| Compound | Space group | System | Method | Remark | Result |
|---|---|---|---|---|---|
| RbCoSe₂ | C2/c, #15 | - | r²SCAN | - | magnetic moment 0.00 μ_B/atom |
| Sc2FeGa4Sn2 | I4/mmm | -0.75% biaxial strain in the (001) plane | LDA | doubtful | mean density of states in a window of roughly ±0.2 eV centred on EF 0.272 states/eV per atom |